Computed values

| Formula | Symmetry | Case | Method | Remark | Result |
|---|---|---|---|---|---|
| Nb3Si2 | P4/mbm | Zn substituting for Nb (6-fold site), 1 in 18 | HSE06 | - | N(E) within ~0.4 eV of EF 0.380 states/eV per atom |
| Ni2AuSn4 | R-3m | Zn substituting for Ni, 1 in 8 | r²SCAN+rVV10 | doubtful | substitution energy 1.02 eV |
| LaPtAs | P63/mmc | neutral As vacancy, 36-atom cell, from the pure elements | HSE06 | doubtful: it includes the strain energy of another functional's geometry | formation energy E_f 3.82 eV |
| Ti3Pt3GeSi2 | Imm2, orthorhombic | neutral Ti-site vacancy (site 1 of 2), 36-atom cell, from the pure elements | r2SCAN | - | formation energy E_f 4.64 eV |
| Ba2Cu2Cr2TeS5 | Pm, monoclinic | - | HSE06 | doubtful | conduction-band effective mass 0.70 m₀ |
| intermetallic SrScPd2Al | I-4m2, tetragonal | - | MVS | - | N(E) within ~0.4 eV of EF 0.679 states/eV per atom |
| RbP2H3O6 | P-1, triclinic | Si at the P position (site 2 of 2), 1 in 4 | GW (G0W0 from r²SCAN) | - | calculated largest energy gap near the Fermi level 3.974 eV; calculated gap between the highest occupied and lowest unoccupied levels 3.498 eV |
| tantalum niobium titanium carbide TaNb3Ti2C6 | C2/m, monoclinic | - | MACE-MPA-0 (machine-learned potential) | - | Hill-averaged shear modulus GH 198.1 GPa; modulus of elasticity (Hill average) 491.0 GPa; Voigt-Reuss-Hill Poisson ratio ν_VRH 0.240; vL (polycrystal) 8.544 km/s; transverse sound velocity vt of the polycrystalline aggregate 5.000 km/s; θD from the mean sound velocity 743.1 K |